Calculations on an O atom (bonded to 3 In; 3.74 Å from the defect) at an O vacancy holding one H (charge +1; as H on metal; the missing O was bonded to 3 In; nearest metals In at 1.9 Å, In at 2.3 Å, In at 2.4 Å, In at 3.4 Å and In at 4.0 Å) in In2O3 (amorphous) with LAK on r²SCAN geometries (remark: such values missed their lab check; a learned potential made the glass) yield an electric quadrupole coupling constant C_Q of the O-17 nucleus of 4.02 MHz.